In4PbI6 [Pbam] was studied in PBEsol, where its calculated smallest direct gap equals 1.555 eV. Within HSE06, BaSrMn2O5 [Pmc2_1] (spins alternating (010) planes) is found to have a calculated smallest direct gap of 2.349 eV and a largest spin moment on one atom of 3.631 μB. Within HSE06@PBE, InGaSe2 [P3m1] (+1.5% biaxial strain in the (0001) plane, other dimensions held) is found to have a calculated smallest direct gap of 0.915 eV. TaNb2AsO10 [Pm] was studied in optB86b-vdW, where its calculated smallest direct gap equals 0.871 eV. Within PBE, GaAl5PSb4As [Pm] (+1.5% biaxial strain in the (100) plane) is found to have a calculated smallest direct gap of 0.329 eV. Cu2ZnO4 [I41/amd] was studied in r2SCAN, where its calculated smallest direct gap equals 0.724 eV. SiGeO4 [P2_12_12] was studied in HSE06@PBE, where its calculated smallest direct gap equals 4.780 eV. An atomically thin sheet of As4Se3S3 (+4% uniaxial strain along a shortest lattice vector, other dimensions held) was studied in PBE, where its calculated smallest direct gap equals 2.057 eV. SnSi3O8 [Fmm2] (at 2 GPa) was studied in WC, where its calculated smallest direct gap equals 3.358 eV. Within HSE06@PBE, a sheet of InSe is found to have a calculated smallest direct gap of 2.127 eV. Within HSE06@PBE, InB3N4 [P-43m] is found to have a calculated smallest direct gap of 4.690 eV. Na3ClI2 [P-3m1] (+1.5% biaxial strain in the (0001) plane) was studied in LDA, where its calculated smallest direct gap equals 3.010 eV.